First-principles data

Ga₃ZnMn₄ (Pmmm); r2SCAN; average QTAIM atomic volume of Mn: 12.8 Å^3; average QTAIM atomic volume of Zn: 14.4 Å^3; average QTAIM atomic volume of Ga: 15.9 Å^3
ZnMg₂Sr₂ (C2/c); r2SCAN; average QTAIM atomic volume of Sr: 25.1 Å^3; average QTAIM atomic volume of Mg: 28.5 Å^3; average QTAIM atomic volume of Zn: 50.6 Å^3
C₂₂H₁₆N₂ (P1̄); r2SCAN+rVV10; average QTAIM atomic volume of C: 11.9 Å^3; average QTAIM atomic volume of H: 6.1 Å^3; average QTAIM atomic volume of N: 15.6 Å^3
HgAgCs₂Cl₆ (I4/mmm); r2SCAN+rVV10; average QTAIM atomic volume of Cs: 37.6 Å^3; average QTAIM atomic volume of Ag: 16.4 Å^3; average QTAIM atomic volume of Hg: 19.5 Å^3; average QTAIM atomic volume of Cl: 29.8 Å^3
Sn₂YLa₃ (Ibam); r2SCAN; average QTAIM atomic volume of La: 28.9 Å^3; average QTAIM atomic volume of Y: 22.5 Å^3; average QTAIM atomic volume of Sn: 45.9 Å^3
PrBC (P2₁2₁2₁); r2SCAN; average QTAIM atomic volume of Pr: 20.0 Å^3; average QTAIM atomic volume of B: 7.9 Å^3; average QTAIM atomic volume of C: 17.5 Å^3
ScZrAuZn (Pmm2); r2SCAN; average QTAIM atomic volume of Sc: 11.3 Å^3; average QTAIM atomic volume of Zr: 16.6 Å^3; average QTAIM atomic volume of Au: 26.7 Å^3; average QTAIM atomic volume of Zn: 21.4 Å^3
Ni₂SrSi₃ (Cmcm); r2SCAN; average QTAIM atomic volume of Sr: 17.3 Å^3; average QTAIM atomic volume of Ni: 13.0 Å^3; average QTAIM atomic volume of Si: 16.1 Å^3
UIBrF (R3m); r2SCAN+rVV10; average QTAIM atomic volume of U: 20.6 Å^3; average QTAIM atomic volume of I: 44.4 Å^3; average QTAIM atomic volume of Br: 36.6 Å^3; average QTAIM atomic volume of F: 11.7 Å^3
BaLaBr5 (C2/c); r2SCAN+rVV10; average QTAIM atomic volume of Ba: 27.9 Å^3; average QTAIM atomic volume of La: 20.9 Å^3; average QTAIM atomic volume of Br: 34.6 Å^3
IrCoCa (Imma); r2SCAN; average QTAIM atomic volume of Ca: 12.3 Å^3; average QTAIM atomic volume of Co: 15.0 Å^3; average QTAIM atomic volume of Ir: 23.4 Å^3
Th₄P₃N₂ (C2/m); r2SCAN; average QTAIM atomic volume of Th: 21.4 Å^3; average QTAIM atomic volume of P: 29.0 Å^3; average QTAIM atomic volume of N: 14.1 Å^3
ZrBiO₄ (Cmmm); r2SCAN; average QTAIM atomic volume of Bi: 15.0 Å^3; average QTAIM atomic volume of Zr: 10.6 Å^3; average QTAIM atomic volume of O: 14.7 Å^3
Sr₃Ge₂B₆O₁₆ (P1̄); r2SCAN; average QTAIM atomic volume of Sr: 16.6 Å^3; average QTAIM atomic volume of Ge: 7.6 Å^3; average QTAIM atomic volume of B: 1.3 Å^3; average QTAIM atomic volume of O: 13.9 Å^3
SnMn₃ (Fm3̄m); r2SCAN; average QTAIM atomic volume of Mn: 14.3 Å^3; average QTAIM atomic volume of Sn: 22.6 Å^3
TlPSe₂S (Immm); r2SCAN+rVV10; average QTAIM atomic volume of Tl: 30.0 Å^3; average QTAIM atomic volume of P: 13.3 Å^3; average QTAIM atomic volume of Se: 31.5 Å^3; average QTAIM atomic volume of S: 25.2 Å^3
CuSbO₃F (P1̄); r2SCAN+U; average QTAIM atomic volume of Cu: 10.9 Å^3; average QTAIM atomic volume of Sb: 9.4 Å^3; average QTAIM atomic volume of O: 12.9 Å^3; average QTAIM atomic volume of F: 13.2 Å^3
TaFeAs (Pnma); r2SCAN; average QTAIM atomic volume of Ta: 14.1 Å^3; average QTAIM atomic volume of Fe: 11.3 Å^3; average QTAIM atomic volume of As: 16.4 Å^3
Hf4InAlC2 (P-3m1); r2SCAN; average QTAIM atomic volume of Hf: 14.2 Å^3; average QTAIM atomic volume of In: 27.4 Å^3; average QTAIM atomic volume of Al: 24.4 Å^3; average QTAIM atomic volume of C: 14.0 Å^3
Ag₂NaK₃P₂ (Pm); r2SCAN+rVV10; average QTAIM atomic volume of K: 21.6 Å^3; average QTAIM atomic volume of Na: 11.8 Å^3; average QTAIM atomic volume of Ag: 28.4 Å^3; average QTAIM atomic volume of P: 37.7 Å^3
Fe₈TiY₃ (R3m); r2SCAN; average QTAIM atomic volume of Y: 14.8 Å^3; average QTAIM atomic volume of Ti: 13.0 Å^3; average QTAIM atomic volume of Fe: 16.6 Å^3
Y₁₀Si₆B (P3̄1m); r2SCAN; average QTAIM atomic volume of Y: 17.2 Å^3; average QTAIM atomic volume of Si: 34.8 Å^3; average QTAIM atomic volume of B: 23.9 Å^3
Rh₂Ni₆Co (C2/m); r2SCAN; average QTAIM atomic volume of Co: 10.6 Å^3; average QTAIM atomic volume of Ni: 10.7 Å^3; average QTAIM atomic volume of Rh: 14.1 Å^3
IrRh₅Fe₂ (I4/mmm); r2SCAN; average QTAIM atomic volume of Fe: 9.7 Å^3; average QTAIM atomic volume of Rh: 14.4 Å^3; average QTAIM atomic volume of Ir: 16.4 Å^3
InZn₃Ti₄ (P4/mmm); r2SCAN; average QTAIM atomic volume of Ti: 12.7 Å^3; average QTAIM atomic volume of Zn: 18.8 Å^3; average QTAIM atomic volume of In: 23.6 Å^3
Sn₂GaAgSr (I4̄m2); r2SCAN; average QTAIM atomic volume of Sr: 21.6 Å^3; average QTAIM atomic volume of Ag: 24.9 Å^3; average QTAIM atomic volume of Ga: 23.0 Å^3; average QTAIM atomic volume of Sn: 30.7 Å^3
InFeLa₄ (Immm); r2SCAN; average QTAIM atomic volume of La: 29.1 Å^3; average QTAIM atomic volume of Fe: 22.8 Å^3; average QTAIM atomic volume of In: 43.3 Å^3
NiMoP₂ (P6₃/mmc); r2SCAN; average QTAIM atomic volume of Mo: 13.6 Å^3; average QTAIM atomic volume of Ni: 9.8 Å^3; average QTAIM atomic volume of P: 15.1 Å^3
In₄Au₇Pd (P1̄); r2SCAN; average QTAIM atomic volume of Pd: 16.6 Å^3; average QTAIM atomic volume of Au: 21.9 Å^3; average QTAIM atomic volume of In: 17.5 Å^3
IrCo₃Ti₄ (R3̄m); r2SCAN; average QTAIM atomic volume of Ti: 9.6 Å^3; average QTAIM atomic volume of Co: 16.1 Å^3; average QTAIM atomic volume of Ir: 23.6 Å^3
PtPdCa₄ (P4/mmm); r2SCAN; average QTAIM atomic volume of Ca: 17.0 Å^3; average QTAIM atomic volume of Pd: 50.4 Å^3; average QTAIM atomic volume of Pt: 51.8 Å^3
IrAsSe (Pbca); r2SCAN; average QTAIM atomic volume of Ir: 18.2 Å^3; average QTAIM atomic volume of As: 16.6 Å^3; average QTAIM atomic volume of Se: 19.5 Å^3